Calculated properties

Compound & Case & Method & Remark & Vacuum level at the polarization's positive face minus that at its negative face [eV] \\
\hline
free-standing (111) slab of polar orthorhombic (Pca21) HfO$_2$ with 6 cation layers & P along c, adsorption of 1 OH⁻ on the P+ surface and 1 H⁺ on the P− surface per 45 Å² & r²SCAN on r²SCAN+rVV10 geometries & not checked against measurements; sensitive to the arrangement of H & 0.56 \\
free-standing (001) slab of polar orthorhombic (Pca21) Hf$_{0.5}$Zr$_{0.5}$O$_2$ with 6 cation layers & slab with 2 NH$_3$ taken up per side in a 26 Å² cell, c as the polar axis, Hf planes alternating with Zr planes, positive/negative faces defined as cut & LDA on r²SCAN+rVV10 geometries & not checked against measurements; the film left that phase as it relaxed, and what it became depends on the search; sensitive to the arrangement of H & -0.01 \\
a free-standing (111) film of 5 cation layers cut from polar orthorhombic (Pca21) ZrO2 & polar axis c, with 4 × (O replaced by 2 F) on each face per 46 Å² cell & r²SCAN on r²SCAN+rVV10 geometries & not checked against measurements & -0.38 \\